First-principles data

Task: estimate the r2SCAN with HSE06 band edges result for interstitial P in alpha-Al2O3 (R-3c) (remark: a lower state may be missing; the guest may have taken a host atom's site).
Answer: lowest thermodynamically stable charge state -3 e

Q: What does hybrid DFT (HSE06) give for a substitutional aluminum atom neighboring a substitutional sulfur atom in diamond (carbon) (in its lowest form at each charge)?
A: The V_rel (q = +1, EF = VBM) is 16.5 Å^3, the trace of the relaxation volume tensor for q = +1, EF at the CBM is 17.3 Å^3, the ∂E^f/∂ε_biax, (001) plane, tensile ε > 0, q = +1, EF = VBM is -852 meV/%, the strain derivative of the defect formation energy for uniaxial stress along [110] (tensile strain positive), charge state +1, EF at the VBM, minimum over defect orientations is -493 meV/% and the upper limit over orientations of the formation energy vs. tensile strain slope, uniaxial stress along [110], charge +1, Fermi energy at the valence band edge is -350 meV/%.

Q: What does binary-encounter-Bethe (BEB) theory on G0W0 levels//ωB97X-D3(BJ) give for gaseous GaH3(OMe2) (name: (dimethyl ether)trihydridogallium) (remark: not checked against measurements)?
A: The total cross section for ionization by electron impact at 12 eV is 0.519 Å², the total cross section for ionization by electron impact at 15 eV is 1.69 Å², the total cross section for ionization by electron impact at 20 eV is 4.25 Å², the total cross section for ionization by electron impact at 30 eV is 8.08 Å², the total cross section for ionization by electron impact at 50 eV is 11.3 Å² and the total cross section for ionization by electron impact at 70 eV is 12.0 Å².

Q: What does DFT (r2SCAN) give for silicon at the aluminum position neighboring a nitrogen vacancy in 2H-aluminum nitride (net spin 0 μB at charge -2 and 1 μB at charge -3) (remark: one charge is never the lowest (negative U))?
A: The configuration coordinate displacement ΔQ for the -2/-3 transition is 3.68 amu^½ Å and the maximum atomic displacement between charge states -2 and -3 is 0.68 Å.

Q: What does r2SCAN+rVV10 give for an Al atom (in C2H6Al; bonded to 2 C, and to 2 O of the surface) of the adsorbed product of the step O-H* + AlMe3 → O-AlMe2* + CH4 on GaAs(110) with coadsorbed OH and H, one on each first-layer Ga and As atom, respectively (coverage 0.74 per nm²) (remark: the surface is metastable, as it has a lower form; the product may have lower forms)?
A: The bonded Al–C distance is 1.98 Å, the d_min(Al_ads–O_surf) is 1.76 Å, the longest Al–O bond length to the surface is 1.94 Å and the perpendicular height above the outermost heavy atom of the adsorbate-free substrate is 1.1 Å.

Task: estimate the rev-vdW-DF2 result for the reaction Rh(CH3C(O)CHC(CH2)O)(acac)2* → Rh(acac)2* + CH3C(O)CHC(CH2)O* on Rh(111) precovered with 23.5 B per nm² (1.57 nm² cell, acac: acetylacetonate) (remark: this method missed its lab check on clean surfaces' barriers; the layer has a lower arrangement that the search missed; the surface itself rearranges; counts from the reactant's rearranged layer; the search may have missed a lower arrangement of the layer; it binds differently on the clean surface; the clean surface's cell may differ in width).
Answer: ΔETS relative to the clean surface (gas-phase reference for both) -1.41 eV

Task: estimate the B3LYP-D4/C-PCM result for the second transition state in the aqueous oxidation of the Si-H bond of Si(GeH3)3-H (a cluster model of SiGe) by H2O2 with NH3 (3 further explicit waters, etchant at 1 mol/L, its parts already together, multistep oxidation; at this point: H-O forms, Si-H breaks, O-O breaks and H transfer).
Answer: Si–H distance to the leaving group 1.584 Å and magnitude of the imaginary wavenumber 680 cm⁻¹

Task: estimate the r2SCAN ΔSCF on r2SCAN+rVV10 geometries result for an N atom (bonded to 2 C and As; one of 2 alike) of intact adsorbed As(NMe2)3 on clean (111) surface of copper (coverage 1.14 per nm²) (remark: its lab check passed, but had no case like this; the hole is probably overscreened in this small cell).
Answer: BE(N 1s) relative to the Fermi edge with single-line experimental calibration 398.94 eV

Task: estimate the PBEsol ΔSCF on r2SCAN+rVV10 geometries result for a Cl atom (bonded to 3 W of the surface; one of 3 alike) of reacted PCl3 (split into P (on W) and 3 × Cl (on W)) on clean (110) surface of tungsten (coverage 0.88 per nm²) (remark: not checked against measurements; other products may be lower).
Answer: BE(Cl 2p3/2) + Φ(adsorbate-free surface) − BE(Cl 2p3/2, Cl bonded to P in PCl3 gas) -1.84 eV

Task: estimate the r2SCAN+rVV10 result for wurtzite GaN co-doped with Mg (16.7% of cation sites) and Ti (16.7% of cation sites) ((0001) film at +2% biaxial strain, one quasi-random Ga32Mg8Ti8N48 cell) (remark: not checked against measurements).
Answer: a 3.293 Å and unit-cell parameter c 5.095 Å

Task: estimate the DD-PBE0 on HSE06 geometries result for gallium at the phosphorus position in cubic indium phosphide (F-43m) (charge 0, spin 1, about C3v symmetry, nucleus: P with 4 In at 2.53 to 2.56 Å, 4.34 Å from the atom with the most spin, mean of 3 alike) (remark: the ground state is unsure; the isotropic part lacks core polarization).
Answer: A_iso(³¹P) 7.40 MHz and ³¹P anisotropic hyperfine coupling constant b (A∥ = a + 2b) 5.34 MHz

Q: What does r2SCAN+rVV10 give for the reaction W-O + HBr → W-Br + H-O of one molecule with one W-O bond in a-WO3 (at one 1.7 Å bond picked for a low transition state, with the attacked W bonded to 5 O, and the leaving O to 1 W) (remark: not checked against measurements; a learned potential made the glass; its cells are open ones, with large voids; the search is unsure in glasses with a metal)?
A: The energy of the pre-reaction complex relative to the gas-phase molecule and the bare glass is -0.47 eV.

Q: What does RPBE//r2SCAN+rVV10 give for the reaction Hf(OCH3)2* + F* + Si(CH3)3(OCH3)(g) → Hf(OCH3)3* + SiF(CH3)3(g) at a top Hf atom (originally bonded to 6 F) on amorphous HfF4 (1.39 nm² cell) (remark: not checked against measurements; one site of one small amorphous model)?
A: The energy change on ligand uptake is -0.10 eV.

Task: estimate the r2SCAN ΔSCF on r2SCAN+rVV10 geometries result for a Cl atom (bonded to Ge of the surface) of reacted BCl3 (split into BCl2HO (with OH from the slab, with no bond to the surface) and Cl (on Ge)) on Ge(100)-(2×1), with one OH and one H on each dimer, and every OH on the same side of the row (coverage 0.78 per nm²) (remark: not checked against measurements; other products may be lower).
Answer: Cl 2p3/2 core-electron binding energy shift (ΔCEBE) relative to Cl bound to B in an isolated BCl3 molecule -3.59 eV, Cl 2p3/2 BE shift, initial-state part (reference: Cl bonded to B in gas-phase BCl3) -1.01 eV and final-state contribution to the Cl 2p3/2 core-level shift relative to Cl bonded to B in gas-phase BCl3 -2.58 eV

Q: What does r2SCAN+rVV10 with PBEsol's Born charges and ε∞ give for a (111) SrO/BaO superlattice in the rock-salt structure (2 and 2 cation planes in turn, stress-free, space group R-3m, pseudocubic axes a ≤ b ≤ c, single domain at 0 K and fixed strain) (remark: not checked against measurements)?
A: The directionally averaged static relative permittivity εr is 29.1, the out-of-plane static dielectric constant is 27.4, the zero-frequency relative permittivity along a is 29.1, the static permittivity εb is 29.1 and the static permittivity parallel to the c axis is 29.1.

Task: estimate the r2SCAN+rVV10//rev-vdW-DF2 result for the dissociation of adsorbed SiClI2 into adsorbed SiI2 and Cl on the Si/Ti-terminated Ti5Si3(0001) surface (remark: not checked against measurements; run without spin, with rev-vdW-DF2's change with spin added; the program warned about an electronic state).
Answer: ΔE_rxn (species adsorbed separately) -1.50 eV

Task: estimate the hybrid DFT (HSE06) result for aluminum at the silicon position neighboring nitrogen at the oxygen position in hafnon (hafnium silicate) (charge +1, spin 1/2, about C1 symmetry, nucleus: Hf with 8 O at 2.04 to 2.42 Å, 3.32 Å from the atom with the most spin) (remark: this charge is never the stable one).
Answer: net unpaired spin inside the atomic Voronoi polyhedron 0.005 electrons, local p-channel spin population (PAW-sphere projection) 0.001 electrons and d contribution to the site's PAW-sphere spin magnetisation 0.003 electrons

Task: estimate the RPBE on rescaled r2SCAN geometries result for a free-standing [2-1-10] nanowire (d = 1.08 nm) of Ta2N (ditantalum nitride) (P-3m1) (21 atoms per repeat, as Ta14N7, 300 K, current along the wire) (remark: not checked against measurements).
Answer: Sharvin conductance at a Fermi-level offset of -0.2 eV 5.96 G₀, Sharvin conductance at a Fermi-level offset of -0.1 eV 4.76 G₀, Sharvin conductance at a Fermi-level offset of +0.1 eV 4.62 G₀ and Sharvin conductance at a Fermi-level offset of +0.2 eV 4.45 G₀

Q: What does hybrid DFT (HSE06) give for one H₂O impurity, intact or dissociated to a hydroxyl pair, in a-Ga-Zn-O (Ga:Zn = 5:1) (at a site beside a void where it rests at charge 0 as a whole molecule, with O bonded to Ga at 2.05 Å, Fermi level at the conduction band minimum, against water vapour) (remark: a learned potential made the glass; not checked against measurements, and a related check on crystals missed; without dispersion; one site in one model; includes a lasting rearrangement of the glass)?
A: The ΔEf (charge 0) is -0.33 eV.

Task: estimate the HSE06 on r2SCAN geometries result for a Zn atom (bonded to 4 O; 3.83 Å from the defect) at interstitial H (charge -1; as a hydroxyl; nearest metals Ga at 2.4 Å, Ga at 2.6 Å, Zn at 2.7 Å, Ga at 2.8 Å and Ga at 2.8 Å) in amorphous ternary oxide containing gallium and zinc in a mole ratio of 1 to 1 (remark: such values missed their lab check; a learned potential made the glass; metals trap two of the electrons; the sign means little, as η is near 1).
Answer: C_Q (e²qQ/h) of ⁶⁷Zn 8.6 MHz

Task: estimate the PBEsol on HSE06 geometries result for sulfur at the oxygen position neighboring titanium at the hafnium position in monoclinic hafnium oxide (charge -1, spin 1/2, on the O site with 3 Hf at a mean 2.08 Å, about C1 symmetry, nucleus: Hf with 7 O at 2.04 to 2.25 Å, 3.24 Å from the atom with the most spin) (remark: hardly checked against measurements for such a metal; the isotropic part lacks core polarization).
Answer: isotropic component of the ¹⁷⁷Hf hyperfine tensor 9.77 MHz and ¹⁷⁷Hf anisotropic hyperfine parameter b (A∥ = a + 2b) -0.37 MHz

Task: estimate the rev-vdW-DF2 result for an ordered monolayer of the carboxylic acid C13H23F3O2 (R-COOH → RCOO* + H*, R = 12,12,12-trifluorododecyl, H* on a surface anion) on uncovered (10-10) surface of hexagonal wurtzite-type ZnO (3.98 molecules per nm², 2 per cell).
Answer: count of tail torsion angles in the gauche state 0 per cell, mean molecule–substrate bond count 1.5 per molecule and mean molecule–substrate oxygen–zinc bond distance 2.02 Å

Q: What does r2SCAN+rVV10 give for a short-circuited metal-ferroelectric-metal capacitor with (001)-oriented Pca21 Hf0.5Zr0.5O2 and IrAl(110) electrodes (8 cation planes thick, ordered alloy, CsCl-type IrAl strained to fit the film, abrupt single-domain model, polarization counted from cubic fluorite, polarized from bottom to top, with one O moved from the film's outermost layer into the electrode at the top interface, one per 79 Å², neutral cell, planes counted from the interface that the polarization points away from) (remark: not checked against measurements; an electrode reconstructed; the defect may be spread over several sites)?
A: The change in band position relative to the Fermi level in cation plane 7 on introducing the defect is -0.21 eV and the change in band position relative to the Fermi level in cation plane 8 on introducing the defect is -0.07 eV.

Q: What does rev-vdW-DF2 give for the band of the antisymmetric C-H stretch of CH2 bonded to C and Ir (one mode per cell) at the reacting site after the step Pt(MeCp)Me3 → C9H15Pt* + H* (Pt(MeCp)Me3 dissociates at a C-H bond of the ring's methyl) on clean (111) surface of iridium (1.0 nm² cell) (remark: the product may have lower forms)?
A: The mean bond length ⟨r⟩ of the stretching bonds is 1.098 Å.